First-principles data

r2SCAN+rVV10 run on free-standing TiO2(110) thin film (rutile, P42/mnm, 4 cation layers), (2×1) surface cell of 38 Å², 2 H2O adsorbed per side (remark: not checked against measurements; these methods wrongly put other TiO2 phases below rutile) finished: energy relative to bulk rutile (P42/mnm) and isolated H2O at 0 K = -36.8 meV per cation